Calculated properties

molybdenum(III) bromide (MoBr3) (space group Fddd), transition: Néel | r²SCAN+U+rVV10 fit to orders | mean-field T_N from exchange constants fitted to magnetic orderings: 42 K | Weiss constant from a fit to ordered spin states: -1 K | spin-wave bandwidth from exchange constants fitted to magnetic orderings: 10 meV | magnon velocity vm by energy-mapping analysis: 1.9 km s⁻¹
copper(I) ferrite (CuFeO2) (space group P41212), transition: Néel | r²SCAN+U fit to orders | mean-field T_N from exchange constants fitted to magnetic orderings: 911 K | Weiss constant from a fit to ordered spin states: -997 K | spin-wave bandwidth from exchange constants fitted to magnetic orderings: 96 meV | magnon velocity vm by energy-mapping analysis: 27.7 km s⁻¹
Fe2VO5 (space group C2/c), transition: Néel | r²SCAN+U fit to orders | mean-field T_N from exchange constants fitted to magnetic orderings: 422 K | Weiss constant from a fit to ordered spin states: -188 K | spin-wave bandwidth from exchange constants fitted to magnetic orderings: 59 meV | magnon velocity vm by energy-mapping analysis: 15.1 km s⁻¹
MoFeLaBaO6 (space group P21/m), transition: Néel | r²SCAN+U fit to orders | mean-field T_N from exchange constants fitted to magnetic orderings: 451 K | Weiss constant from a fit to ordered spin states: -467 K | spin-wave bandwidth from exchange constants fitted to magnetic orderings: 92 meV | magnon velocity vm by energy-mapping analysis: 27.3 km s⁻¹
W2NbCr4O14 (space group P42nm), transition: Néel | r²SCAN+U fit to orders | mean-field T_N from exchange constants fitted to magnetic orderings: 153 K | Weiss constant from a fit to ordered spin states: 39 K | spin-wave bandwidth from exchange constants fitted to magnetic orderings: 130 meV | magnon velocity vm by energy-mapping analysis: 2.4 km s⁻¹
CrNdOTe (space group P4/nmm), transition: Néel | r²SCAN fit to orders | mean-field T_N from exchange constants fitted to magnetic orderings: 1310 K | Weiss constant from a fit to ordered spin states: -2670 K | spin-wave bandwidth from exchange constants fitted to magnetic orderings: 129 meV | magnon velocity vm by energy-mapping analysis: 33.6 km s⁻¹